Si(100)-(2×1) surface made up of H–Si–Si–OH dimers with all OH groups on one side of the row, band of the symmetric Mo-O stretch of O bonded to Mo and Si (mixed with the Si-O stretch of O bonded to Mo and Si; one mode per cell) at the reacting site after the step O-H* + O-MoO2Cl* → (O)2MoO2* + HCl (earlier: MoO2Cl2 binds at O-H and loses Cl as HCl), 1.2 nm² surface cell
functional: GGA-PBEsol
remark: the product may have lower forms
ω<sub>harm</sub>: 596 cm-1

wurtzite gallium mononitride in P6<sub>3</sub>mc, F–Zn complex (F<sub>i</sub>–Zn<sub>Ga</sub>), charge 0, C1 symmetry, local vibrational mode: the 2nd highest of 2, mainly a stretch of Zn-F, in a phonon gap
functional: HSE06 at r2SCAN's lattice
remark: its lab check passed, but had no case like this; the structure may be metastable in r2SCAN
ω<sub>harm</sub> (72-site cell, 1 k-point): 407 cm-1

bare Ru(0001), band of the bend of CH bonded to two C and Co (the 2nd highest in wavenumber of 6 such; one mode per cell) at the reacting site after the step CoCp(CO)2 → Co(C5H5)(CO)* + CO*, 1.0 nm² cell
functional: r2SCAN+rVV10
remark: such values missed their lab check in r2SCAN+rVV10; the product may have lower forms
ω<sub>harm</sub>: 1272 cm-1
harmonic band position after H → D exchange: 998 cm-1

hydroxylated (-111)-oriented monoclinic HfO<sub>2</sub> surface with 2.3 × 10¹⁴ terminal and 2.3 × 10¹⁴ bridging OH per cm², band of the bend of OH bonded to two Hf (mixed with the motion of the slab's own bonds; the 5th highest in wavenumber of 5 such; one mode per cell) at the reacting site before the step O-H* + RuCp2 → O-Ru(C5H5)* + CpH, 1.3 nm² surface cell
functional: rev-vdW-DF2
remark: such values missed their lab check in r2SCAN+rVV10
ω<sub>harm</sub>: 562 cm-1

OH-terminated α-cristobalite SiO<sub>2</sub>(101) with 4.9 single Si-OH groups per nm², gain peak (mostly the O-H stretch of OH bonded to Hf) in the infrared difference spectrum (after less before, reacting groups only, field normal to the surface, 20 cm-1 line width) of the step Hf-O-H* + SiMe3(NMe2) → Hf-O-SiMe3* + HNMe2 (earlier: HfCl4 binds at O-H and loses Cl as HCl, then H2O replaces the grafted group's Cl with OH, releasing HCl (three times)), 1.6 nm² surface cell
functional: r2SCAN+rVV10
remark: such values missed their lab check in r2SCAN+rVV10; the product may have lower forms
ω<sub>harm</sub>: 3858 cm-1

HfZrO4 in Pc, Al on Hf's site next to N on O's site, polar orthorhombic phase, Hf and Zr in alternate (001) planes, charge +3, at a 3-fold site of O, C1 symmetry, local vibrational mode: the highest of 2
functional: RPBE at r2SCAN's lattice
remark: its lab check passed, but had no case like this
harmonic vibrational wavenumber: 1122 cm-1

Ir(111) with fcc-site O at one-quarter-monolayer coverage in a (2×2) arrangement, band of the skeletal bend at CH bonded to two C and Ru (mixed with the bend of CH bonded to two C and Ru; the 2nd highest in wavenumber of 3 such; one mode per cell) at the reacting site after the step Ru(EtCp)2 → C14H17Ru* + H* (Ru(EtCp)2 dissociates at a C-H bond of an ethyl's CH3), 1.0 nm² surface cell
functional: GGA-PBEsol
remark: such values missed their lab check in r2SCAN+rVV10; the product may have lower forms
ω<sub>harm</sub>: 818 cm-1

corundum (aluminum(III) oxide), C–C complex (C<sub>Al</sub>–C<sub>Al</sub>), charge -2, Ci symmetry, local vibrational mode: the 2nd highest of 5, shared by the defect's C and C
functional: RPBE at r2SCAN's lattice
remark: its lab check passed, but had no case like this
harmonic vibrational wavenumber: 1462 cm-1

amorphous InGaZnO4 with 6.9 OH per nm², band of the Zn-O stretch of OH bonded to two Zn (one mode per cell) at the reacting site after the step O-AlCl2* + H2O → O-AlCl(OH)* + HCl (earlier: AlCl3 monomer binds at O-H and loses Cl as HCl), 1.2 nm² cell
functional: GGA-PBEsol
remark: such values missed their lab check in r2SCAN+rVV10; one small patch, and a learned potential made the glass; the product may have lower forms; less sure, as it couples to atoms that were held
ω<sub>harm</sub>: 375 cm-1

diamond-cubic Ge in Fd-3m, S on Ge's site next to S on Ge's site, at the measured lattice, charge +2, D3d symmetry, local vibrational mode: the 2nd highest of 2, 2-fold degenerate
functional: GGA-PBEsol
ω<sub>harm</sub> (64-site cell, 1 k-point): 296 cm-1

β-Si<sub>3</sub>N<sub>4</sub>(0001) surface terminated with 6.0 NH<sub>2</sub> and 6.0 NH per nm², band of the rock of NH2 bonded to Si (the higher in wavenumber of 2 such; 2 modes per cell) at the reacting site after the step N-H* + MoCl5 → N-MoCl4* + HCl, 1.5 nm² surface cell
functional: GGA-PBEsol
remark: such values missed their lab check in r2SCAN+rVV10; other bonds also changed, which the equation doesn't show; the product may have lower forms
intensity-weighted mean harmonic frequency: 887 cm-1

4H-carborundum in P6<sub>3</sub>mc, vacancy–Mg complex (v<sub>C</sub>–Mg<sub>Si</sub>), 4H polytype, charge -1, Cs symmetry, local vibrational mode: the 3rd highest of 3, mostly of atoms other than the defect's Mg, in a phonon gap
functional: HSE06 at r2SCAN's lattice
remark: its lab check passed, but had no case like this
harmonic vibrational wavenumber: 686 cm-1